{"compound": "Cr2NiRu", "space_group": "I4/mmm", "method": "DFT (r2SCAN)", "remark": "With all its spins parallel, the crystal lies 158 meV per spin above this order in r2SCAN, which is far less than in the model. So its spins don't follow the model, and none of these values can be relied on", "antiferromagnetic ordering temperature [K]": 987}
{"compound": "tetragonal Zr3FeRu2", "space_group": "P4/mmm", "method": "DFT (r2SCAN)", "antiferromagnetic ordering temperature [K]": 509, "magnetic transition temperature (MFA) [K]": 687, "T_CW [K]": 610, "magnon band width [meV]": 373, "highest magnon speed [km s⁻¹]": 31, "lowest magnon velocity [km s⁻¹]": 21}